compound	symmetry	method	volume [Å^3/atom]
GaAl2GeO5N	Cm, monoclinic	DFT-HSE06	9.8